DFT results

- PbCd5Se6 [R3]: r²SCAN theoretical widest gap near the Fermi level 0.919 eV, theoretical gap between filled and empty levels 0.919 eV